DFT results

formula & symmetry & method & magnetic moment per atom [μB per atom] \\
\hline
CaCO2(BF4)F & C2221, no. 20 & DFT (r2SCAN) & 0.00 \\